First-principles data

Na2AgCl3 (C2/m), Zn substituting for Ag, 1 in 5; r2SCAN meta-GGA; total magnetic moment per cell: 0.999 Bohr magnetons; highest spin moment of any atom: 0.405 Bohr magnetons
Zr2S (P-3m1); N12; cell volume per atom: 20 Å³ per atom
ordered ZnS0.5Se0.25Te0.25 (P3m1), neutral vacant Zn site (site 1 of 8), 48-atom simulation cell, with respect to the elemental phases; r2SCAN meta-GGA; E_form: 2.3 eV
Al3As2Sb (Pmn21); r2SCAN meta-GGA; E_form: -0.5 eV atom⁻¹
SrCa2PbTe4 (P2/m); HSE06 hybrid DFT; calculated maximum gap around the Fermi energy: 2.696 eV; calculated E_LUMO − E_HOMO: 2.696 eV
ordered InAlTe2.5S0.5 (Cm); rVV10 (remark: doubtful); effective mass of electrons: 0.13 m_e
HfSi2C3 (Imm2), (100) slab, 9.6 Å slab; HSE06 hybrid DFT; calculated band-gap energy: 1.7 eV
Zr5P2Se4 (C2/m), neutral Zr vacancy (site 2 of 3), 33-atom cell; rev-vdW-DF2; density of states within about 0.4 eV of the Fermi energy: 0.390 states/eV per atom
HfNbMn2 (P4/mmm), (110) slab, 4.3 Å slab; DFT (PBEsol); surface energy per unit area: 2.4 J/m2
CsFeS2O8 (P-3), neutral S vacancy, 36-atom cell; HSE06 hybrid DFT (remark: not the ground state); highest spin moment of any atom: 4.226 Bohr magnetons
Ba2TlPCl2 (P-6m2); DFT-LDA (remark: doubtful: it includes the strain energy of another functional's geometry); E_form: -1.4 eV atom⁻¹
Nb2RhCo (P4/mmm), neutral Nb-on-Co antisite, 32-atom cell, from the pure elements; r2SCAN meta-GGA (remark: doubtful); E_form: 0.6 eV
Ba2YS3, slab model of the (10-10) surface, film thickness ~14 Å, plane indexed on the ordered lattice, Sr replacing the outermost Ba atoms; HSE12s+SOC; calculated band-gap energy: 0.0 eV
YFe4Sn6, (001) film, about 9 Å thick (on the ordered crystal's own axes); HSE06 hybrid DFT (remark: doubtful); electron work function: 4.6 eV
In4P3As (P-4m2), neutral In vacancy (next to 4 P), 32-atom cell, from the pure elements; SevenNet-l3i5+D3(BJ) (machine-learned potential); E_form: 2.9 eV
Fr5HF4 (I4/m); HSE06 hybrid DFT; calculated minimum direct energy gap: 4.425 eV
LaRhPdSbAs (P4/nmm), (100) slab, 13.4 Å slab; HSE06 hybrid DFT; calculated band-gap energy: 0.0 eV
MgYAu4Zn2 (R-3m), (11-20) slab, 11.2 Å slab; BEEF-vdW (remark: doubtful: it includes the strain energy of another functional's geometry); surface energy per unit area: 0.9 J/m2
Sc4RhAu2Ag (R-3m), (11-20) slab, 7.1 Å slab; HSE03; density of states within about 0.2 eV of the Fermi energy: 0.599 states/eV per atom
SrIrSi (P2_13); DFT (PBEsol); density of states within about 0.4 eV of the Fermi energy: 0.592 states/eV per atom
VPd12 (Im-3), Zn at the Pd position, 1/24 substitution; r2SCAN meta-GGA; a: 7.330 angstrom; average of the 11 shortest interatomic distances from the doping site: 2.724 angstrom; per-atom volume change ΔV/V0: -0.338 %
Cr3Mn3Te8 (R-3m), Fe at the Mn position (6-fold site), 1/6 substitution; optPBE-vdW (remark: doubtful: it includes the strain energy of another functional's geometry); energy of substitution: 0.7 eV
NbFeNi2 (I4/mmm), (100) slab, 7.2 Å slab; PBEsol+DMFT; highest long-lived on-site d-electron moment in the paramagnetic (PM) phase: 2.544 Bohr magnetons; largest equal-time local magnetic moment of any d shell: 2.743 Bohr magnetons
CrB-type HfAl; DFT (PBEsol); calculated band-gap energy: 0.0 eV
PbHfO3 (lead hafnate) (R-3c); TASK; absorption edge at α = 10 μm⁻¹: 4.686 eV; R(589 nm): 14.71 %; refractive index at 589 nm: 2.244; imaginary part of the refractive index at 589 nm: 0.000; refractive index at 193 nm: 2.995; imaginary part of the refractive index at 193 nm: 1.302
4H-silicon carbide (P6_3mc), Ni at the Si position (site 2 of 2), 1/16 substitution; MS1 (remark: doubtful: the moment doesn't fit the electron count, so bands are partly filled on this k-mesh); total magnetic moment per cell: 1.668 Bohr magnetons; highest spin moment of any atom: 1.009 Bohr magnetons
ordered Si1.5Ge0.5C (Cmc2_1); r2SCAN meta-GGA; orientationally averaged effective hole mass (harmonic average): 0.551 m_e; GH: 129.8 GPa; Young's modulus (Voigt–Reuss–Hill average): 306.3 GPa; ΔE_mix vs. P63mc SiC and P63mc SiGe: 262.2 meV/atom; Poisson's ratio νH in the Hill approximation: 0.180; HV (empirical estimate): 19.60 GPa
ordered NbW0.5Mo0.5Si4 (Cmm2); r2SCAN+SOC; density of states within about 0.4 eV of the Fermi energy: 0.247 states/eV per atom
VSnS2Se2 (P2/m); DFT-LDA (remark: doubtful: it includes the strain energy of another functional's geometry); E_form: -0.5 eV atom⁻¹
La6In2Sb (P-62m); HSE06 hybrid DFT; density of states within about 0.2 eV of the Fermi energy: 0.914 states/eV per atom
Ag4BiSb3O4S4 (I4mm); rev-vdW-DF2; E_form: -0.7 eV atom⁻¹
YNbN2 (P6_3/mmc), (11-20) slab, 4.7 Å slab; DFT (PBEsol); surface energy per unit area: 2.6 J/m2